Computed values

formula & symmetry & system & theory & result \\
\hline
β-K2CO3 & C2/c & B substituting for C, 12.5% B & r2SCAN & cell parameter a 5.603 Å; b lattice parameter 10.07 Å; c 6.756 Å; doped-site bond distance d$_{avg}$, averaged over the 3 nearest neighbours 1.358 Å; per-atom volume change ΔV/V$_{0}$ 0.606 % \\
CuSnP2 & I-42d & (110) surface, 3.9 Å film & LDA & work function 5.43 eV \\